First-principles data

[r2SCAN+rVV10] SnGeS₃ (P2₁/c, No. 14): net spin moment = 0.00 μ_B/atom
[r²SCAN] ZrCu2P2 (P-3m1), (0001) surface: vacuum work function = 4.52 eV
[HSE] TlLa₃O₆ (Ia3̄, No. 206): calculated smallest valence-to-conduction band separation at the same k-point = 2.56 eV, calculated band gap with SOC = 2.37 eV, ρ = 6.83 g cm⁻³, energy above the convex hull of competing phases = 77 meV/atom
[r²SCAN] La₄Mg₃Rh₂(100) surface (P2/m, No. 10): r²SCAN ΔE_ads(H) = -0.63 eV, CH₃ adsorption energy (r2SCAN) = 0.13 eV, E_ads(H) − E_ads(CH₃) (r²SCAN) = -0.76 eV